First-principles data

Formula & Symmetry & Case & Method & Remark & ⁷³Ge quadrupolar coupling constant [MHz] \\
\hline
rutile GeO2 & P42/mnm & Hg on Ge's site, charge -1, spin 1/2, about D2h symmetry, nucleus: Ge with 6 O at 1.86 to 1.91 Å, 5.77 Å from the atom with the most spin, mean of 2 alike & PBEsol on HSE06 geometries & the sign means little, as η is near 1 & -18.2 \\